Calculated properties

r2SCAN meta-GGA run on Ga-Zn-O in the amorphous phase (Ga:Zn at. ratio 2:1), O atom (bonded to 3 Ga; 3.61 Å from the defect) at interstitial H (charge -1; as H on metal; nearest metals Ga at 1.5 Å, Ga at 3.3 Å, Zn at 3.3 Å, Ga at 3.3 Å and Ga at 3.4 Å) (remark: not checked against measurements; a learned potential made the glass; usually not the lowest form at this charge; includes a lasting rearrangement of the glass; without the cell's charged background, about 0.2 eV higher per unit of positive charge; with the core hole its sign may differ) finished: O 1s BE shift (initial state only) vs. mean O BE of the defect-free film = 0.50 eV, initial-state O 1s core-level binding energy shift relative to the same atom in the defect-free structure = 0.11 eV
r2SCAN meta-GGA run on amorphous Ga2O3, O atom (bonded to 3 Ga; 2.93 Å from the defect) at interstitial H (charge -1; as a hydroxyl; nearest metals Ga at 2.4 Å, Ga at 2.5 Å, Ga at 2.8 Å, Ga at 3.0 Å and Ga at 3.0 Å) (remark: not checked against measurements; a learned potential made the glass; metals trap two of the electrons; includes a lasting rearrangement of the glass; without the cell's charged background, about 0.2 eV higher per unit of positive charge; with the core hole its sign may differ) finished: O 1s BE shift (initial state only) vs. mean O BE of the defect-free film = 0.01 eV, initial-state O 1s core-level binding energy shift relative to the same atom in the defect-free structure = 0.07 eV
r2SCAN meta-GGA run on In-Ga-Zn oxide (amorphous, 1:3:2 metal atomic ratio), O atom (bonded to 1 In, 1 Ga and 1 Zn; 2.81 Å from the defect) at an O vacancy (charge 0; the missing O was bonded to 2 In and 2 Zn; nearest metals Zn at 1.4 Å, In at 1.8 Å, Zn at 2.3 Å, In at 3.1 Å and Zn at 3.2 Å) (remark: not checked against measurements; a learned potential made the glass; with the core hole its sign may differ) finished: O 1s BE shift (initial state only) vs. mean O BE of the defect-free film = -0.09 eV, initial-state O 1s core-level binding energy shift relative to the same atom in the defect-free structure = -0.10 eV
r2SCAN meta-GGA run on Ga-Zn-O in the amorphous phase (Ga:Zn at. ratio 1:1), O atom (neighbours Ga at 1.80 Å (which has 4 O), Zn at 1.91 Å (4 O), Zn at 1.95 Å (5 O)), pristine structure from quench run 6 (remark: not checked against measurements; a learned potential made the glass) finished: O 1s BE shift (initial state only) vs. mean O BE of the defect-free film = -0.51 eV
r2SCAN meta-GGA run on In2O3 in the amorphous phase, O atom (bonded to 4 In; 2.56 Å from the defect) at an O vacancy (charge +2; the missing O was bonded to 3 In; nearest metals In at 2.2 Å, In at 2.4 Å, In at 2.6 Å, In at 3.0 Å and In at 3.4 Å) (remark: not checked against measurements; a learned potential made the glass; without the cell's charged background, about 0.2 eV higher per unit of positive charge; with the core hole its sign may differ) finished: O 1s BE shift (initial state only) vs. mean O BE of the defect-free film = 0.08 eV, initial-state O 1s core-level binding energy shift relative to the same atom in the defect-free structure = 0.35 eV
r2SCAN meta-GGA run on In-Ga-Zn oxide (amorphous, 1:1:2 metal atomic ratio), O atom (bonded to 1 Ga and 2 Zn; 3.16 Å from the defect) at an O vacancy (charge +2; the missing O was bonded to 1 In, 1 Ga and 1 Zn; nearest metals In at 2.2 Å, Ga at 2.3 Å, Zn at 2.4 Å, Zn at 3.2 Å and Zn at 3.3 Å) (remark: not checked against measurements; a learned potential made the glass; without the cell's charged background, about 0.2 eV higher per unit of positive charge; with the core hole its sign may differ) finished: O 1s BE shift (initial state only) vs. mean O BE of the defect-free film = -0.41 eV, initial-state O 1s core-level binding energy shift relative to the same atom in the defect-free structure = -0.12 eV
r2SCAN meta-GGA run on In-Zn-O in the amorphous phase (In:Zn at. ratio 2:1), O atom (bonded to 1 In and 2 Zn; 3.73 Å from the defect) at an O vacancy holding one H (charge +1; as H on metal; the missing O was bonded to 4 In; nearest metals In at 2.1 Å, In at 2.2 Å, In at 2.4 Å, In at 2.8 Å and Zn at 3.7 Å) (remark: not checked against measurements; a learned potential made the glass; the structure isn't a minimum in HSE06; without the cell's charged background, about 0.2 eV higher per unit of positive charge; with the core hole its sign may differ) finished: O 1s BE shift (initial state only) vs. mean O BE of the defect-free film = -0.29 eV, initial-state O 1s core-level binding energy shift relative to the same atom in the defect-free structure = 0.00 eV
r2SCAN meta-GGA run on In-Ga-Zn oxide (amorphous, 2:1:2 metal atomic ratio), O atom (bonded to 1 In, 1 Ga and 2 Zn; 3.06 Å from the defect) at an O vacancy (charge 0; the missing O was bonded to 2 In and 1 Ga; nearest metals In at 1.5 Å, In at 2.0 Å, Ga at 2.1 Å, Ga at 3.2 Å and Zn at 3.4 Å) (remark: not checked against measurements; a learned potential made the glass; with the core hole its sign may differ) finished: O 1s BE shift (initial state only) vs. mean O BE of the defect-free film = 0.20 eV, initial-state O 1s core-level binding energy shift relative to the same atom in the defect-free structure = 0.23 eV
r2SCAN meta-GGA run on In-Zn-O in the amorphous phase (In:Zn at. ratio 5:1), O atom (bonded to 2 In and 1 Zn; to 3 In and 1 Zn without the defect; 2.15 Å from the defect) at an O vacancy (charge +2; the missing O was bonded to 2 In and 1 Zn; nearest metals Zn at 2.1 Å, In at 2.5 Å, In at 2.5 Å, Zn at 2.6 Å and In at 3.4 Å) (remark: not checked against measurements; a learned potential made the glass; without the cell's charged background, about 0.2 eV higher per unit of positive charge; with the core hole its sign may differ) finished: O 1s BE shift (initial state only) vs. mean O BE of the defect-free film = -0.03 eV, initial-state O 1s core-level binding energy shift relative to the same atom in the defect-free structure = 0.15 eV
r2SCAN meta-GGA run on In-Ga-Zn oxide (amorphous, 2:1:3 metal atomic ratio), O atom (bonded to 3 In and 1 Zn; 2.69 Å from the defect) at an O vacancy holding two H (charge +2; as one H on metal and a hydroxyl; the missing O was bonded to 4 In; nearest metals In at 2.2 Å, In at 2.2 Å, In at 2.5 Å, Zn at 3.0 Å and In at 3.1 Å) (remark: not checked against measurements; a learned potential made the glass; includes a lasting rearrangement of the glass; without the cell's charged background, about 0.2 eV higher per unit of positive charge; with the core hole its sign may differ) finished: O 1s BE shift (initial state only) vs. mean O BE of the defect-free film = 0.63 eV, initial-state O 1s core-level binding energy shift relative to the same atom in the defect-free structure = 0.44 eV
r2SCAN meta-GGA run on amorphous InGaZnO4 (cooled at 3 K/ps), O atom (bonded to 2 In and 2 Zn; 3.62 Å from the defect) at an O vacancy with one H 4.4 Å away (charge +1; as H on metal; the missing O was bonded to 2 Ga and 1 Zn; the metals nearest to the vacant site are Ga at 1.8 Å, Ga at 2.0 Å, Zn at 2.7 Å, Zn at 2.9 Å and Zn at 3.2 Å) (remark: not checked against measurements; a learned potential made the glass; without the cell's charged background, about 0.2 eV higher per unit of positive charge; with the core hole its sign may differ) finished: O 1s BE shift (initial state only) vs. mean O BE of the defect-free film = -0.09 eV, initial-state O 1s core-level binding energy shift relative to the same atom in the defect-free structure = 0.10 eV
r2SCAN meta-GGA run on In-Ga-O in the amorphous phase (In:Ga at. ratio 2:1), O atom (bonded to 2 In and 1 Ga; 3.72 Å from the defect) at interstitial H (charge -1; as H on metal; nearest metals In at 1.7 Å, Ga at 2.6 Å, In at 2.8 Å, In at 3.0 Å and In at 3.4 Å) (remark: not checked against measurements; a learned potential made the glass; usually not the lowest form at this charge; includes a lasting rearrangement of the glass; without the cell's charged background, about 0.2 eV higher per unit of positive charge; with the core hole its sign may differ) finished: O 1s BE shift (initial state only) vs. mean O BE of the defect-free film = -0.38 eV, initial-state O 1s core-level binding energy shift relative to the same atom in the defect-free structure = -0.37 eV
r2SCAN meta-GGA run on amorphous Ga-Zn oxide (Ga:Zn = 1:2), O atom (bonded to 1 Ga and 3 Zn; 3.32 Å from the defect) at an O vacancy holding one H (charge -1; as H on metal; the missing O was bonded to 1 Ga and 3 Zn; nearest metals Ga at 1.7 Å, Zn at 1.9 Å, Zn at 2.1 Å, Zn at 2.3 Å and Ga at 3.5 Å) (remark: not checked against measurements; a learned potential made the glass; metals trap two of the electrons, and in HSE06 such forms are almost never as stable as charge +1; without the cell's charged background, about 0.2 eV higher per unit of positive charge; with the core hole its sign may differ) finished: O 1s BE shift (initial state only) vs. mean O BE of the defect-free film = 0.40 eV, initial-state O 1s core-level binding energy shift relative to the same atom in the defect-free structure = -0.04 eV
r2SCAN meta-GGA run on In-Ga-Zn oxide (amorphous, 5:1:3 metal atomic ratio), O atom (bonded to 1 In, 1 Ga and 2 Zn; to 1 Ga and 2 Zn without the defect; 2.74 Å from the defect) at an O vacancy holding one H (charge -1; as H on metal; the missing O was bonded to 2 In and 2 Zn; nearest metals In at 1.6 Å, In at 2.0 Å, Zn at 2.1 Å, Zn at 3.2 Å and Zn at 3.5 Å) (remark: not checked against measurements; a learned potential made the glass; metals trap two of the electrons, and in HSE06 such forms are almost never as stable as charge +1; without the cell's charged background, about 0.2 eV higher per unit of positive charge; with the core hole its sign may differ) finished: O 1s BE shift (initial state only) vs. mean O BE of the defect-free film = 0.03 eV, initial-state O 1s core-level binding energy shift relative to the same atom in the defect-free structure = -0.43 eV
r2SCAN meta-GGA run on In-Ga-Zn oxide (amorphous, 1:3:6 metal atomic ratio), O atom (bonded to 4 Zn; 2.45 Å from the defect) at interstitial H (charge -1; as a hydroxyl; nearest metals Zn at 2.4 Å, Zn at 2.4 Å, Ga at 2.6 Å, In at 2.7 Å and Ga at 3.0 Å) (remark: not checked against measurements; a learned potential made the glass; metals trap two of the electrons, and in HSE06 such forms are almost never as stable as charge +1; includes a lasting rearrangement of the glass; without the cell's charged background, about 0.2 eV higher per unit of positive charge; with the core hole its sign may differ) finished: O 1s BE shift (initial state only) vs. mean O BE of the defect-free film = -0.45 eV, initial-state O 1s core-level binding energy shift relative to the same atom in the defect-free structure = -0.72 eV
r2SCAN meta-GGA run on In-Ga-Zn oxide (amorphous, 1:4:1 metal atomic ratio), O atom (bonded to 3 Ga; 2.96 Å from the defect) at an O vacancy (charge +2; the missing O was bonded to 2 Ga and 2 Zn; nearest metals Ga at 2.0 Å, Zn at 2.4 Å, Ga at 2.8 Å, Zn at 2.9 Å and Zn at 3.3 Å) (remark: not checked against measurements; a learned potential made the glass; without the cell's charged background, about 0.2 eV higher per unit of positive charge; with the core hole its sign may differ) finished: O 1s BE shift (initial state only) vs. mean O BE of the defect-free film = 0.76 eV, initial-state O 1s core-level binding energy shift relative to the same atom in the defect-free structure = 0.51 eV